reaction Al(EtCp)(CH3)2* → Al(CH3)2* + (EtCp)* on Al/Ir-terminated IrAl(110) / harmonic transition-state theory on rev-vdW-DF2 (remark: this method missed its lab check on barriers; an adsorbate's ring lies on the surface, and has nearly left its metal) / log10 of the forward rate coefficient in s⁻¹ at 200 °C 7.2 / log10 of the forward rate coefficient in s⁻¹ at 300 °C 8.3 / log10 of the forward rate coefficient in s⁻¹ at 400 °C 9.1
amorphous InGaZnO4 with 6.9 OH groups/nm², N atom (in C4H12N2Zr; bonded to 2 C and Zr) of the adsorbed product of the step O-H* + O-Zr(NMe2)3* → (O)2Zr(NMe2)2* + HNMe2 (earlier: Zr(NMe2)4 binds at O-H and loses NMe2 as HNMe2), surface coverage 0.86 nm⁻² / HSE06 ΔSCF on r2SCAN+rVV10 geometries (remark: not checked against measurements; one small patch, and a learned potential made the glass; the surface is metastable, as it has a lower form; the product may have lower forms) / N 1s core-level shift relative to N bonded to 2 C and Zr in gas-phase Zr(NMe2)4 -0.58 eV
[Zr(C2O4)2(OH)(H2O)3]− in water, dodecahedral, singlet, ligand bound by 4 carboxyl O; ligand, in any protonation state: oxalate / ωB97M-V/SMD//B3LYP-D4 with no outer waters / orbital energy of the HOMO -9.907 eV / E(LUMO) (may correspond to a diffuse state) 0.659 eV / gas-to-solution transfer energy (continuum solvent model) -450.6 kJ/mol / electric dipole moment μ (centre-of-mass origin) 27.41 D
exit-channel complex of the gas-phase TaH(CH3)3Cl + AlH3 → TaH2(CH3)3 + AlH2Cl ligand exchange, S = 0 / ωB97M-V//ωB97X-D3(BJ) (remark: not checked against measurements) / H_rel (298 K, separated reactants as zero) -166.1 kJ/mol
fluorinated α-Al2O3(0001) with 10.2 F/nm², ligand transfer F* + HCl → Cl* + HF, which hands Cl to a top Al atom (originally bonded to 2 O and 2 F), cell area 1.37 nm² / HSE06-D3(BJ)//r2SCAN+rVV10 (remark: r2SCAN+rVV10 missed its lab check on barriers; a more strongly bound state lies off this path; no saddle was found; the starting site has a lower form) / overall barrier height with desorption, max(Ej − Ei) for state j after state i 0.47 eV
CHOH(ads) on I-precovered Mo(321) with an I areal density of 5.4 × 10^14 cm⁻², A = 1.11 nm² / optB88-vdW//rev-vdW-DF2 (remark: the same calculation in rev-vdW-DF2 missed its lab check on clean surfaces) / reaction energy to form it from the gases CH4, H2O and H2 1.77 eV / adsorption energy difference from the bare surface (positive if weaker) 0.84 eV
glassy GeS2, reaction Ge-S + H2S → Ge-SH + H-S of one molecule with one Ge-S bond, attack on Ge bonded to 4 S, cleaving one typical 2.26 Å bond to S that bridges 2 Ge at 82° / r2SCAN+rVV10 (remark: not checked against measurements; a learned potential made the glass) / initial-state energy (molecule next to the bond) referenced to the free gas and the bare glass 0.74 eV
Cl-terminated Si0.5Ge0.5(100)-(2×1) (one Cl per dimer atom), band of the Si-Cl stretch of Cl bonded to Si (4 modes per cell), simulation cell of 1.2 nm² / GGA-PBEsol (remark: one random arrangement of the alloy) / average length of the bonds undergoing the stretching vibration 2.050 Å
antipolar orthorhombic (Pbca) ZrO2 with V on 6.25% of the cation sites and N on 3.12% of the anion sites, stress-free, one quasi-random Zr30V2O62N2 cell / r²SCAN (remark: not checked against measurements) / energy relative to the polar orthorhombic Pca2_1 phase 6.0 meV per formula unit
α-PdCl2(110), reaction Pd(hfac)* + Cl* → Pd vacancy + PdCl(hfac)(g) at a top Pd atom (originally bonded to 4 Cl), 1.55 nm² cell / r2SCAN+rVV10 (remark: not checked against measurements) / etch product desorption energy 3.63 eV
N-substituted SiGe (F-43m, 0.926% N occupancy on the Ge site, 2.2×10²⁰ cm⁻³), ordered alloy host, periodically repeated neutral impurities of 3m point symmetry, r2SCAN lattice of the dopant-free host, spin-orbit coupling not included / TASK on r2SCAN geometries (remark: not checked against measurements) / host-core-aligned shift of the valence band maximum (VBM) with doping -0.014 eV / band-unfolding weight of the VBM state 95 % / percentage contribution of nitrogen to the valence band maximum (VBM) 0.5 % / minority-spin VBM minus majority-spin VBM -0.013 eV
α-AlF3 (R-3c), interstitial Mn, in the growth that favours it most, with chemical potentials relative to the elements of 0 eV for Mn / r2SCAN with HSE06 band edges (remark: a lower state may be missing; an unsure finite-size correction; the guest may have taken a host atom's site; not checked against measurements) / E_form at the VBM (q = +4) -11.21 eV / E_form at the VBM (q = +3) -10.65 eV
gaseous LaCl2(NiPr2)⁺, doublet, cation of: dichloro(diisopropylamido)lanthanum / ωB97X-D3(BJ) / Hirshfeld atomic charge of La 0.96 e / Hirshfeld partial charge on each chlorine atom -0.26 e / summed Hirshfeld atomic charges of the diisopropylamido ligand 0.56 e / spin population (Hirshfeld) of the lanthanum atom 0.03 / Hirshfeld atomic spin population of each Cl 0.01 / NiPr2 ligand Hirshfeld spin population 0.96
H interstitial near the interface of pseudomorphic In0.5Ga0.5As with InP(001), 1.1 Å into InP off interface 1, relaxed to 1 P bond(s) at charge +1 and to 2 In bond(s) at charge -1 / HISS (remark: one site in one model; its depth differs with its charge; the same calculation in HSE06 missed its lab check) / effective Hubbard correlation energy U of the defect at charge 0 -0.66 eV
gold cluster (n = 6) on a monolayer MoSe2 support, non-reacted adsorption configuration / rev-vdW-DF2 (remark: the same calculation in r2SCAN+rVV10 missed its lab check; the flat form isn't level) / energy of the heaped or upright form relative to the flat-lying form -0.04 eV
ordered Ga0.125Al0.875N (Cm, #8), interstitial Pd, ordered phase of the alloy / r2SCAN with HSE06 band edges (remark: a lower state may be missing) / lowest stable net charge -2 e